Simulation summary

At the DFT (LDA) level, PbPt2Sc (space group Fm-3m) (remark: without LO-TO splitting) shows an ω_max(Γ) of 180 cm⁻¹. At the r2SCAN+rVV10 level, Ta2W2S7Se (space group P3m1) shows an enthalpy of formation of -0.9 eV per atom. At the DFT-PBEsol level, BaSrAl4S4Se4 (space group C222) (at 4 GPa) shows a lowest zone-center optical phonon frequency (negative if imaginary) of 27.21 cm⁻¹, a mean clamped-ion dielectric constant of 5.561 and a direction-averaged n(0) of 2.358. According to DFT-PBEsol, Cu3MoTi4 (space group P4/mmm) has a lowest zone-center optical phonon frequency (negative if imaginary) of 73.19 cm⁻¹. According to DFT-PBEsol, Ti2TaMo3 (space group Cmmm) (-1% uniaxial strain along [100]) (remark: without LO-TO splitting) has an ω_max(Γ) of 259 cm⁻¹. According to PET-OMat-S (machine-learned potential), Cu5Sc (space group F-43m) has an enthalpy of formation of -0.2 eV per atom. According to r2SCAN+rVV10, Hg4BeS3Te2 (space group R3m) has a cell volume per atom of 27 Å3/atom. According to DFT-r2SCAN, Al3WHf2 (space group R-3m) (ε_[0001] = +1.5%, uniaxial) (remark: without LO-TO splitting) has an ω_max(Γ) of 497 cm⁻¹.